Calculated properties

bare m-WO3(001) surface, ordered monolayer of the carboxylic acid C13H10O2 (R-COOH → RCOO* + H*, R = biphenyl-4-yl, H* on a surface anion), 1.84 molecules/nm², 1 per cell by r2SCAN+rVV10 on rev-vdW-DF2 geometries (remark: this kind of calculation missed its lab check; such changes were mostly too negative; protons moved, so the layer isn't quite the equation's product) -> work function shift relative to the uncoated surface, from the vacuum potential step in the absence of band bending -1.57 eV
c-In2O3, Hf substitutional on In (Hf_In), charge +1, on the In site with 6 O at 2.13 to 2.23 Å, atom: O with 1 Hf at 2.08 Å and 3 In at 2.19 to 2.30 Å, 2.1 Å from the defect by r2SCAN -> QTAIM atomic charge of O in the ground state -1.31 e, Δq_Bader(O) relative to the pristine bulk -0.02 e